Simulation summary

Compound	Symmetry	Functional	Occupation n_5p per Ba atom	Occupied Ba 5p band center relative to the valence band maximum [eV]	Occupation n_3d per Zn atom	Occupied Zn 3d band center relative to the valence band maximum [eV]	Occupation n_5d per Hf atom	Occupation n_3p per S atom
Ba6HfS14Zn6	#140	r2SCAN	6.0	-12.25	10	-6.29	2.7	5.3